Calculated properties

r2SCAN run on Al5P3As2 (Cm), S substitutional on P (S_P) (site 2 of 3), 1/15 substitution finished: lattice constant a = 13.01 Å, b lattice parameter = 3.930 Å, lattice constant c = 9.607 Å, ⟨d⟩ from the doped site to its 4 NNs = 2.448 Å, per-atom volume change ΔV/V_0 = -0.368 %
r2SCAN+D3(BJ) run on RhTe6Br3 (R-3c), Se substitutional on Te (Se_Te), with 4.17% selenium finished: lattice constant a = 14.76 Å, lattice constant c = 9.785 Å, ⟨d⟩ from the doped site to its 4 NNs = 2.737 Å, per-atom volume change ΔV/V_0 = -0.631 %
r2SCAN run on ScBiRu2O6 (R3), Al substitutional on Sc (Al_Sc), 1/4 substitution finished: lattice constant a = 5.413 Å, lattice constant c = 13.83 Å, ⟨d⟩ from the doped site to its 6 NNs = 1.966 Å, per-atom volume change ΔV/V_0 = -1.008 %
r2SCAN run on WCoGe (P31m), Sb substitutional on Ge (Sb_Ge) (9-fold site), 1/9 substitution finished: lattice constant a = 6.029 Å, lattice constant c = 3.888 Å, ⟨d⟩ from the doped site to its 9 NNs = 2.581 Å, per-atom volume change ΔV/V_0 = 1.935 %